DFT results

| compound | symmetry | system | functional | result |
|---|---|---|---|---|
| HfPtSe3Te | - | P substituting for Te (next to 1 Hf and 2 Pt) in a sheet, 16.7% P | DFT-r2SCAN | DOS near E_F (about ±0.4 eV) 0.127 states/eV per atom |
| VCr2Ta3C6 | No. 143 | - | DFT-PBE | DOS near E_F (about ±0.4 eV) 0.482 states/eV per atom; energy of mixing ΔE_mix (reference states: VTaC2 and CrTaC2, both in space group P-6) -15.14 meV/atom |
| rock-salt HfC | Fm-3m | B substituting for C, 1 in 16 | DFT-PBE | DOS near E_F (about ±0.4 eV) 0.167 states/eV per atom |
| WHfS2Se2 | Pm | - | r²SCAN+D3(BJ) | DOS near E_F (about ±0.4 eV) 0.478 states/eV per atom |